DFT-PBEsol run on Ni8Sn (I4/mmm, #139), biaxial ε∥ = +1.5%, (001) plane finished: magnetization M = 0.3 μB/atom
BLYP run on CoIrNb2Si4Zr2 (C222, #21) (remark: doubtful: it includes the strain energy of another functional's geometry) finished: formation enthalpy = -0.3 eV per atom
r²SCAN+D3(BJ) run on HfZrTiS6 (P3m1), +1.5% uniaxial strain along [11-20] (remark: without LO-TO splitting) finished: highest Γ-point phonon frequency = 364 cm^-1
DFT (LDA) run on AlScYZn (F-43m, #216) finished: atomic volume = 20 Å³/atom
DFT-HSE06 run on ordered W0.75Mo0.25Ta2 (Immm, #71) finished: density of states within about 0.4 eV of the Fermi energy = 0.785 states/eV per atom
DFT-r2SCAN run on Al2Co2NiPt (P4mm, #99) finished: cell parameter a = 2.803 Å, cell parameter along the c axis = 9.191 Å, crystal density = 9.786 g/cm³, average distance from each atom to its closest neighbor = 2.464 Å
DFT-PBEsol run on Ga4BAs5 (I-4m2), +2% uniaxial strain along [100], other dimensions held finished: strain energy = 3.706 meV/atom, uniaxial stress (+ tensile, − compressive) = 2.819 GPa
DFT-r2SCAN run on AlN5Sc2Y2 (R3m, #160) finished: harmonic average of the effective mass of holes over crystal directions = 0.426 m_e
r²SCAN+D3(BJ) run on BeSe4Zn3 (P-43m, #215) finished: max. Γ phonon freq. (computed cell) = 459.0 cm^-1, E_mix (ref. ZnSe and BeSe, both F-43m) = 16.38 meV/atom
DFT-r2SCAN run on CdCN2 (I-42d), +1.5% biaxial strain in the (100) plane finished: wavenumber of the lowest-lying optical phonon at the Brillouin zone centre (negative if imaginary) = 26.84 cm^-1
DFT-PBEsol run on LuTe (P4/nmm) finished: c-axis electron-phonon resistivity at room temperature = 81.24 uOhm cm
DFT-HSE06 run on ordered In0.8Ga0.2P (I-4, #82) finished: calculated minimum vertical band gap = 1.609 eV [observed: In0.8Ga0.2P (alloy, F-43m): band gap 1.54 eV (single crystal, 300 K, direct, absorption)]
DFT-r2SCAN run on In3Rh2 (P-3m1, #164), under an applied pressure of 8 GPa finished: relative volume change = -5.267 %
r²SCAN+rVV10 run on CaIrLa2 (R-3m, #166) finished: density of states within about 0.2 eV of the Fermi energy = 0.904 states/eV per atom, mean carrier speed at the Fermi energy = 3.363 10⁵ m/s
MACE-MPA-0+D3(BJ) (machine-learned potential) run on Cd3Mg2Se2Te3 (R3m) finished: formation enthalpy = -0.6 eV per atom
RPA@r²SCAN run on double perovskite Ba2LiO6Re finished: formation enthalpy = -2.5 eV per atom